Within r²SCAN+rVV10, a neutral missing Mg atom (V$_{\mathrm{Mg}}$) (site 2 of 2) in magnesium tantalum manganese nitride Mg$_4$Ta$_3$MnN$_8$ in R-3m (vs. pure elements, 32 atoms/cell) (remark: doubtful: it includes the strain energy of another functional's geometry) is found to have a defect formation enthalpy ΔH$_f$ of 2.17 eV.

Within r2SCAN meta-GGA, an Ir substitutional on Al (Ir$_{\mathrm{Al}}$) in FeSi-type PtAl (1 out of 32) is found to have a near-Fermi-level density of states (DOS, window half-width ≈ 0.4 eV) of 0.255 states/eV per atom.